[GGA-PBEsol] OH-terminated α-cristobalite SiO₂(101) with 4.9 single Si-OH groups per nm², band of the O-H stretch of hydrogen-bonded OH bonded to Si (one mode per cell) at the reacting site after the step O-HfCl2(OH)* + H2O → O-HfCl(OH)2* + HCl (earlier: HfCl4 binds at O-H and loses Cl as HCl, then H2O replaces the grafted group's Cl with OH, releasing HCl), computational cell 1.6 nm² in area (remark: the product may have lower forms): bond length averaged over the stretching bonds = 1.003 Å